DFT results

EuCu2Ge2 in I4/mmm, 151Eu Mössbauer spectrum / r2SCAN / isomer shift against EuF3 (Eu): -8.6 mm/s / quadrupole coupling (Eu): 3.19 mm/s / field gradient Vzz (Eu): 2.54 ×10²¹ V/m² / field gradient's asymmetry (Eu): 0.22